{"compound": "perovskite LaScO3", "system": "(001) film at +1% biaxial strain, space group P21/m", "method": "r²SCAN+rVV10", "remark": "not checked against measurements", "proportion of the valence band edge derived from oxygen states": 0.95, "relative contribution of Sc orbitals to the CB edge": 0.58, "relative contribution of La orbitals to the CB edge": 0.37}
{"compound": "Ruddlesden-Popper form of Ba3Zr2O7", "system": "(001) film at 0% biaxial strain, space group I4/mmm", "method": "r²SCAN+rVV10", "remark": "not checked against measurements; functionals give different space groups", "proportion of the valence band edge derived from oxygen states": 0.99, "relative contribution of Zr orbitals to the CB edge": 0.89, "relative contribution of Ba orbitals to the CB edge": 0.07}
{"compound": "Ruddlesden-Popper Sr3Hf2O7", "system": "(001) film at 0% biaxial strain, space group Cmc21", "method": "r²SCAN+rVV10", "remark": "not checked against measurements", "proportion of the valence band edge derived from oxygen states": 0.95, "relative contribution of Hf orbitals to the CB edge": 0.82, "relative contribution of Sr orbitals to the CB edge": 0.13, "relative contribution of O orbitals to the CB edge": 0.05}
{"compound": "perovskite CaTiO3 with 1 Ti vacancy and 2 O vacancies in 8 formula units", "system": "lowest arrangement found, stress-free, space group P1", "method": "r²SCAN+rVV10", "remark": "not checked against measurements", "proportion of the valence band edge derived from oxygen states": 0.91, "proportion of the valence band edge derived from titanium states": 0.07, "relative contribution of Ti orbitals to the CB edge": 0.93, "relative contribution of O orbitals to the CB edge": 0.05}
{"compound": "coherent rutile TiO2/SiO2 multilayer with periodic (101) stacking", "system": "1 and 3 cation planes in turn, stress-free, space group P21", "method": "r²SCAN+rVV10", "remark": "not checked against measurements", "proportion of the valence band edge derived from oxygen states": 1, "relative contribution of Ti orbitals to the CB edge": 0.86, "relative contribution of O orbitals to the CB edge": 0.12}
{"compound": "Ruddlesden-Popper form of Ba3Ti2O7", "system": "stress-free, space group Fmm2", "method": "r²SCAN+rVV10", "remark": "not checked against measurements", "proportion of the valence band edge derived from oxygen states": 0.98, "relative contribution of Ti orbitals to the CB edge": 0.90, "relative contribution of O orbitals to the CB edge": 0.08}
{"compound": "Ruddlesden-Popper form of Sr5Ti4O13", "system": "(001) film at +1% biaxial strain, space group Cmc21", "method": "r²SCAN+rVV10", "remark": "not checked against measurements; its symmetry isn't settled", "proportion of the valence band edge derived from oxygen states": 0.99, "relative contribution of Ti orbitals to the CB edge": 0.94}
{"compound": "perovskite (SrTiO3)_8 containing 1 substitutional Ba at Sr positions", "system": "stress-free, space group R3m", "method": "r²SCAN+rVV10", "remark": "not checked against measurements", "proportion of the valence band edge derived from oxygen states": 0.99, "relative contribution of Ti orbitals to the CB edge": 0.93}
{"compound": "rutile TiO2 with 2 Al_Ti and 1 V_O per 8-f.u. cell", "system": "lowest arrangement found, (101) film at -1% biaxial strain, space group P1", "method": "r²SCAN+rVV10", "remark": "not checked against measurements", "proportion of the valence band edge derived from oxygen states": 0.98, "relative contribution of Ti orbitals to the CB edge": 0.89, "relative contribution of O orbitals to the CB edge": 0.09}
{"compound": "rutile-structured TiO2", "system": "(100) film strained 25% of the way to the lattice of RhO2, space group Pnnm", "method": "r²SCAN+rVV10", "remark": "not checked against measurements", "proportion of the valence band edge derived from oxygen states": 0.98, "relative contribution of Ti orbitals to the CB edge": 0.97}
{"compound": "(001) superlattice composed of the perovskites SrTiO3 and LaAlO3", "system": "2 and 2 cation planes in turn, stress-free, space group P4bm", "method": "r²SCAN+rVV10", "remark": "not checked against measurements", "proportion of the valence band edge derived from oxygen states": 0.95, "relative contribution of Ti orbitals to the CB edge": 0.96}
{"compound": "Bi-doped anatase TiO2 with 2 Bi substituting for Ti and 1 oxygen vacancy per 8 formula units", "system": "lowest arrangement found, stress-free, space group P-1", "method": "r²SCAN+rVV10", "remark": "not checked against measurements; the anatase cell is probably only metastable", "proportion of the valence band edge derived from oxygen states": 0.87, "proportion of the valence band edge derived from bismuth states": 0.09, "relative contribution of Ti orbitals to the CB edge": 0.94, "relative contribution of O orbitals to the CB edge": 0.06}